Compound & Case & Method & Remark & Length of the Sn–H bond [Å] & Distance from Sn to the nearest surface Cu atom [Å] & Longest Sn–Cu bond length to the surface [Å] & Vertical position with respect to the top non-H surface atom prior to adsorption [Å] \\
\hline
bare Cu(111) & Sn atom (in H2Sn; bonded to 2 H, and to 3 Cu of the surface) of reacted SnH4 (split into H2Sn (on Cu) and 2 × H (on Cu)), coverage 1.14 per nm² & r²SCAN+rVV10 & other products may be lower & 1.72 & 2.59 & 2.62 & 2.1 \\